First-principles data

compound, theory, result
"film of orthorhombic PdSi(101) on monoclinic Ni3Sn4(100), fit 3", r²SCAN+rVV10, minimum distance across the interface d_min 2.17 Å
Pmmn Ag3Sn(100) on P63mc AlN(10-10), r²SCAN+rVV10, minimum distance across the interface d_min 2.21 Å; dipole potential step across the interface 0.320 eV